| compound | space group | system | method | remark | result |
|---|---|---|---|---|---|
| RuNiSi | F-43m | - | PBEsol | - | volume 13.5 Å³ per atom |
| ordered InAs0.25P0.75 | P-43m | - | LDA | - | volume 25.3 Å³ per atom |
| Pd3Rb2Se4 | Fddd | - | HSE06 | - | calculated minimum direct band gap 1.857 eV |
| Cd3AsSb | Cmme | - | PET-MAD-S 1.6 (machine-learned potential) | - | bulk modulus 45 GPa |
| Pb2ZrTiO6 (PZT 50/50) | Pmm2 | ε_biax = -2.25% in the (001) plane, all other strains zero | SCAN | doubtful | CBM effective mass 1.07 mₑ |
| Li2Sn2C3 | R3m | at 4 GPa | PBEsol | - | cell parameter a 3.446 angstrom; unit-cell parameter c 27.21 angstrom; ρ_calc 5.115 g/cm^3; mean nearest-neighbour distance 2.134 angstrom; smallest first-neighbour distance of tin 2.100 angstrom; maximum distance from Sn to its first-shell neighbors 2.192 angstrom |
| Fe3Co2Mn | P-3m1 | - | PBEsol | - | volume 11.0 Å³ per atom |
| BiRuSc2O6 | R3 | - | MACE-MPA-0 (machine-learned potential) | - | lowest zone-centre optic mode frequency (negative when imaginary) 101.5 1/cm |
| MoZrN2 | P4/mmm | - | PET-OMAD-S (machine-learned potential) | - | volume 10.7 Å³ per atom |
| FeTiLa2O6 | P4/mmm | - | PBEsol | - | cell parameter a 3.871 angstrom; unit-cell parameter c 7.619 angstrom; ρ_calc 6.946 g/cm^3; mean nearest-neighbour distance 2.059 angstrom |
| VTiP4O14 | P1 | -1% (001) biaxial strain | PET-OMat-S (machine-learned potential) | - | volume 13.3 Å³ per atom |
| Co3Nb | Pm-3m | cell parameters taken from NbZn3 | PBEsol | - | DOS near EF (about ±0.2 eV) 1.035 states/eV per atom; average vF 2.059 10⁵ m/s; spin polarization near EF -89.13 %; VRH shear modulus G 52.14 GPa; E_Hill 125.7 GPa; elastic stiffness coefficient c11 112.2 GPa |